First-principles data

Task: estimate the r2SCAN result for Ba2UN3 (space group Cmme).
Answer: hole effective mass along the a axis 0.75 m_0 and c-axis hole mass mh,c 0.85 m_0